Calculated properties

PBEsol on HSE06 geometries predicts that a Mn_Ga-Ca_Ga pair in GaN (charge +1, spin 1, about Cs symmetry, nucleus: Ga with 4 N at 1.91 to 2.02 Å, 3.25 Å from the atom with the most spin, mean of 2 alike) (remark: the isotropic part lacks core polarization) has a ⁶⁹Ga isotropic hyperfine coupling of 23.6 MHz and an axial hyperfine coupling constant b of ⁶⁹Ga (with A∥ = a + 2b) of 2.95 MHz.